Calculated properties

formula & symmetry & system & method & theoretical widest gap in the density of states around E_F [eV] & theoretical electronic gap between occupied and empty levels [eV] \\
\hline
GeSi7 & P2/c & C substituting for Ge, 1 in 4 & HSE06 & 1.089 & 1.089 \\
Hf3ZrS7Se & P3m1 & - & TASK & 1.231 & 1.231 \\
Sb12P2Se14Te7 & R3 & far pair & rVV10 & 0.284 & 0.284 \\
CaAl2O4 & P2_1/m, No. 11 & - & r²SCAN+rVV10 & 5.619 & 5.619 \\